Simulation summary

fluorinated wurtzite ZnO(10-10), with 11.9 F per nm², surface Zn atom (bonded to 2 O and 2 F, and to F of the adsorbate; 2.7 Å below the adsorbate-free surface's top heavy atom) beside reacted ClF3 (split into ClF2 (on O and Zn) and F (on Zn)), coverage 0.75 per nm² | PBEsol ΔSCF on r2SCAN+rVV10 geometries (remark: its lab check passed, but had no case like this; the surface is metastable, as it has a lower form; other products may be lower) | Zn 2p3/2 core-level shift with respect to the substrate line: 0.84 eV